crystal	method	Ta-I distance (new bond in the first product) [Å]	Ta-I Mayer bond order (new bond in the first product)	Hirshfeld charge on the Ta in the first product [e]	Si-Br distance (new bond in the second product) [Å]	Si-Br Mayer bond order (new bond in the second product)	Hirshfeld charge on the Si in the second product [e]
bimolecular gas-phase exchange TaBr5 + SiH2I2 → TaBr4I + SiH2BrI	ωB97X-D3(BJ)	2.61	1.29	0.45	2.20	1.17	0.27